crystal; case; theory; weight of Te-centered 5p orbitals in the vertical-ionization hole orbital [%]; weight of O-centered 2p orbitals in the vertical-ionization hole orbital [%]; root-mean-square radius of the orbital emptied on vertical ionisation [Å]
gaseous TeMe(OtBu); name: (tert-butoxo)(methyl)tellurium; ωB97M-V//ωB97X-D3(BJ); 88; 5; 1.7